NaNO2 (Imm2), (010) surface, 13.6 Å film; DFT (r2SCAN); surface energy per unit area 0.4 J/m²
TiWSi4 (No. 38), (010) facet, 8.4 Å slab; DFT (PBEsol); surface energy per unit area 2.0 J/m²
MnSb (P63/mmc), (11-20) surface, 6.0 Å film; DFT (PBEsol); surface energy per unit area 1.2 J/m²
ordered Hf0.5Zr0.5N (No. 166), (10-10) facet, 4.6 Å slab; DFT (PBEsol); surface energy per unit area 2.9 J/m²
ordered HgS0.5Se0.5 (No. 156), (11-20) facet, 4.3 Å slab; PET-MAD-S 1.6 (machine-learned potential); surface energy per unit area 0.2 J/m²
ordered Cd0.5Zn0.5O (No. 156), (11-20) facet, 10.1 Å slab; MACE-MPA-0 (machine-learned potential); surface energy per unit area 0.6 J/m²
NiSb2 (Pnnm), (010) surface, 6.4 Å film; MACE-MPA-0 (machine-learned potential); surface energy per unit area 0.6 J/m²
La2NiSi3 (No. 187), (11-20) facet, 6.0 Å slab; DFT (LDA); surface energy per unit area 1.4 J/m²